Simulation summary

GGA-PBEsol gives an open-type step running in the [11-2] direction on the (111) facet with nitrogen termination of cubic titanium nitride (space group No. 225) ((7 11 9) vicinal, unreconstructed one-layer step, 13.4 Å wide terraces, next-to-lowest PBEsol energy edge termination at midpoint chemical potentials, least-coordinated N having 2 neighbours, no excess of either element) (remark: the same calculation in r2SCAN+rVV10 missed its lab check; may include a rearrangement that the flat terrace's cell can't make; the unreconstructed terrace may be unstable against steps) a formation energy per step-edge period of 963 meV and a ledge energy per unit length of 186.8 meV/Å.

r2SCAN+rVV10 on rescaled PBEsol geometries predicts that the [010] step on the (100) surface of cubic tungsten (space group No. 229) (vicinal model: unreconstructed (501), single-height steps, terrace width = 7.9 Å) (remark: this method missed its lab check; the unreconstructed terrace may be unstable against steps) has a formation energy per step-edge period of -125 meV and a ledge energy per unit length of -39.4 meV/Å.

RPBE on rescaled PBEsol geometries predicts that the [010] step on the (100) surface of cubic cobalt (space group No. 225) (vicinal model: unreconstructed (301), single-height steps, terrace width = 5.2 Å) (remark: the same calculation in r2SCAN+rVV10 missed its lab check) has a formation energy per step-edge period of 355 meV and a ledge energy per unit length of 99.8 meV/Å.